Simulation summary

When In2ZrSe3 (P21/m, #11) is calculated with rVV10, the mean atomic volume is 28 Å³/atom. We ran HSE06 on a neutral missing C atom (site 4 of 4) in GeSi3C3Sn (C2, #5) (32-atom cell) and found that its mean outward NN displacement Δr around the defect is 0.100 Å and its largest host-atom relaxation distance is 0.310 Å. When the (1 0 0) SrAu2SnS4 surface (I222, #23) (9.7 Å film) is calculated with PBEsol+D3(BJ), the VBM depth below vacuum is 5.4 eV. We ran HSE06 on a Hg-for-Tl substitution in NaTl2AlF6 (Fm-3m, #225) (1 in 8) and found that its lattice constant a is 8.395 Å, its average distance from the impurity site to the 12 nearest atoms is 2.960 Å and its relative change in volume per atom is -0.736 %. When the (11-20) VTlF2 surface (R-3m, #166) (6.5 Å film) is calculated with PBEsol+DMFT, the largest screened d-shell local moment in the paramagnetic phase is 2.973 Bohr magnetons and the max. d-shell μ_inst is 3.006 Bohr magnetons. When Mn3ReO6 (P21/c, #14) is calculated with TASK (remark: not the ground state), the density of states within about 0.4 eV of the Fermi energy is 0.272 states/eV per atom and the electron spin polarization in an energy window around EF is 37.39 %. We ran BEEF-vdW on a neutral Ge self-interstitial in Ba2Ag4Sn3Ge (P-4m2, #115) (30-atom cell) and found that its density of states within about 0.4 eV of the Fermi energy is 0.446 states/eV per atom. When Yb2Pd5Pt (I4/mmm, #139) is calculated with r2SCAN, the density of states within about 0.4 eV of the Fermi energy is 4.425 states/eV per atom, the polycrystalline shear modulus in the Voigt-Reuss-Hill approximation is 48.89 GPa, the Young's modulus (Voigt–Reuss–Hill average) is 131.1 GPa, the ΔH_mix relative to YbPt3 (Pm-3m) and YbPd3 (Pm-3m) is -6.672 meV per atom, the ν (Hill average) is 0.341 and the longitudinal wave speed cL in a polycrystal is 3.922 km/s. When Hf9TaNb2O3 (P-3m1) is calculated with PBEsol, the formation enthalpy is -1.1 eV atom⁻¹. We ran HSE06+D3(BJ) on neutral Sb on the Bi site (site 3 of 3) in Sc2Bi3SbTe9 (P1, #1) (30-atom cell, from the pure elements) (remark: doubtful: it includes the strain energy of another functional's geometry) and found that its energy of formation is 0.4 eV. When Pt4CuSn (C2/m) is calculated with PBEsol, the elastic-constant Debye temperature TD is 224.5 K. We ran PET-MAD-S 1.6 (machine-learned potential) on a neutral C-on-Si antisite (4-fold site) in GeSi4C4Sn (Cm) (30-atom cell, from the pure elements) and found that its energy of formation is 4.2 eV. We ran TM on Nb2Tl5S4Cl9 (Immm) and found that its calculated largest energy gap near the Fermi level is 1.638 eV and its calculated HOMO-LUMO energy gap ΔEHL is 1.638 eV. When a neutral Te interstitial in WMo2VTe8 (P3m1) (36-atom cell, from the pure elements) is calculated with r²SCAN+rVV10 (remark: doubtful: the cells may differ in a second way, such as a distortion that only some of them made, so their differences needn't come from the stated change), the energy of formation is 1.8 eV. When a Sc-for-La substitution (7-fold site) in La5YO9 (P31m, #157) (1 in 10) is calculated with r²SCANh, the calculated largest energy gap near the Fermi level is 4.985 eV and the calculated HOMO-LUMO energy gap ΔEHL is 4.985 eV. We ran r2SCAN on ordered Ta0.5Nb2.5Te4 (Pm, #6) and found that its calculated density is 7.489 g/cm3, its average nearest-neighbour interatomic distance is 2.804 Å, its lattice constant a is 10.79 Å, its b lattice parameter is 3.659 Å, its unit-cell parameter c is 10.80 Å and its β angle of the conventional unit cell is 120.0 degrees. When the (0 1 0) Al5NAs4 surface (Cm, #8) (3.8 Å film) is calculated with r²SCAN+D4, the electron affinity (EA) is 3.4 eV. We ran r2SCAN on the (1 1 0) MgMnAu2 surface (Fm-3m, #225) (4.5 Å film) and found that its density of states within about 0.2 eV of the Fermi energy is 0.491 states/eV per atom and its electron spin polarization in an energy window around EF is -23.73 %. We ran PBEsol on the (0 1 0) LaCoN3 surface (C2/m, #12) (8.0 Å film) and found that its surface energy σ is 0.8 J/m2. When Rb substituting for Cs in Cs2HfBrI5 (I4mm) (1 in 8) is calculated with MACE-MPA-0 (machine-learned potential), the energy of substitution is 0.3 eV. We ran optB86b-vdW on a neutral missing P atom in phosphorus pentabromide (Pbcm, #57) (48-atom cell) and found that its cell spin magnetic moment is 1 Bohr magnetons and its maximum atom-resolved spin moment is 0.207 Bohr magnetons. When a neutral missing Ga atom (next to 1 As and 3 P) in Ga3P2As (Pmn21, #31) (24-atom cell, from the pure elements) is calculated with PBEsol, the energy of formation is 3.9 eV. When the (1 1 0) Y5Ag surface (P4/mmm, #123) (7.5 Å film) is calculated with MS-PBEl (remark: doubtful: it includes the strain energy of another functional's geometry), the surface energy σ is 0.9 J/m2. We ran LDA on the (11-20) surface of InAl4As4Sb (R3m) (8.3 Å film) and found that its VBM depth below vacuum is 5.2 eV.